- Y$_{3}$MnAl$_{3}$SiGe (P$\bar{6}$, #174), spin-restricted: LDA (remark: doubtful: it includes the strain energy of another functional's geometry) ΔE vs. FM start 88.66 meV per Mn atom
- Cu$_{6}$In$_{2}$SnSb (Pmm2, #25), cell parameters taken from Ni$_{6}$In$_{2}$SnSb: r2SCAN nearest-neighbor distance averaged over all atoms 2.477 Å, mean distance d$_{avg}$ of the 11 nearest atoms from the Cu site 2.673 Å
- In9SnBi2 (P4/mmm): PET-MAD-S 1.6 (machine-learned potential) ΔE$_{f}$ 0.04 eV per atom
- Na$_{2}$FeGeS$_{4}$ (C2, #5), 120-degree spiral spin configuration: HSE06 theoretical energy band gap 2.61 eV
- Sn6NO (R-3): HSE06 V/N 21.5 Å³ per atom
- TaTi (P4/nmm, #129), biaxial ε$_{∥}$ = +1.5%, (100) plane: PBEsol V/N 17.3 Å³ per atom
- K$_{2}$HgSiTe$_{4}$ (P4$_{2}$/mcm, #132), 0% unlike-species pairs, P$\bar{4}$2m ordering: PBEsol ΔE$_{f}$ -0.46 eV per atom
- Cu$_{2}$In$_{3}$Sb$_{2}$ (C2/m, #12): r2SCAN V/N 22.3 Å³ per atom
- HgMg$_{2}$Te$_{3}$ (Imm2, #44): r2SCAN transverse elastic wave velocity in the polycrystal 1.637 km s⁻¹, Debye temperature from elastic wave velocities 168.4 K
- L12 TiCo3 (Pm-3m), -0.75% uniaxial strain along [111]: PBEsol+SOC density of electronic states g(E) within roughly 0.2 eV on either side of the Fermi level 1.336 states/eV per atom, largest atomic spin magnetic moment 0.198 μ_B, largest orbital moment magnitude on any atom 0.013 μ_B
- Cd2B2SiO7 (P-421m): r2SCAN effective mass of electrons 0.40 m_0
- Nb$_{3}$Ru$_{4}$In (R$\bar{3}$m, #166): PBEsol lowest zone-centre optic mode frequency (negative when imaginary) 91.63 1/cm
- MnPt$_{2}$Al$_{4}$ (R$\bar{3}$m, #166): SOGGA magnetization M 0.29 μ_B/atom
- TiPtIn (P6$_{3}$/mmc, #194): PET-MAD-S 1.6 (machine-learned potential) G$_{H}$ 34.45 GPa, modulus of elasticity (Hill average) 95.77 GPa, elastic stiffness constant C$_{11}$ 229.6 GPa, elastic stiffness constant C$_{12}$ 164.1 GPa, elastic stiffness constant C$_{13}$ 81.72 GPa, elastic stiffness constant C$_{33}$ 212.1 GPa
- EuFCl (P4/nmm, #129), +1% strain applied along the [001] axis: PBEsol cell parameter a 3.996 Å, unit-cell edge length c 6.973 Å, density ρ 6.158 g/cm^3, nearest-neighbor distance averaged over all atoms 2.651 Å, d$_{min}$(Cl–first shell) 3.008 Å, longest Cl–X distance (X = first-shell neighbor) 3.459 Å; vs measured: unstrained EuFCl (PbFCl type, P4/nmm): a = 4.098 Å
- Fe$_{6}$BSi$_{2}$ (P$\bar{6}$2m, #189), biaxial ε$_{∥}$ = +3%, (0001) plane: MS-PBEl density of electronic states g(E) within roughly 0.2 eV on either side of the Fermi level 0.438 states/eV per atom, spin polarization near E$_{F}$ -41.92 %, largest atomic spin magnetic moment 2.303 μ_B